DFT results

Within r2SCAN+SOC, a (1 0 1)-oriented surface of WGe2 in I4/mmm, No. 139 (12.3 Å film) is found to have a work function Φ of 4.9 eV.
Within DFT-PBEsol, the (11-20) surface of Ta2CN in P-6m2 (8.9 Å film) is found to have a work function Φ of 4.4 eV.
A (001)-cut slab of LaIr4Ge6 (about 9 Å thick (on the ordered crystal's own axes), with Si for the outermost Ge) was studied in DFT-PBEsol, where its work function Φ equals 4.9 eV.
The (110) surface of AgCu2Zn3 in P4/mmm (8.0 Å film) was studied in WC, where its work function Φ equals 4.5 eV.